When half-Heusler NbIrSn is calculated with QSGW with the vertex, the fundamental gap from vertex-corrected quasiparticle self-consistent GW is 0.91 eV and the minimum direct band gap from QSGW with vertex corrections is 1.36 eV.
When monoclinic SbO(SO₄)F [No. 14] is calculated with QSGW with the vertex, the fundamental gap from vertex-corrected quasiparticle self-consistent GW is 5.94 eV and the minimum direct band gap from QSGW with vertex corrections is 5.94 eV.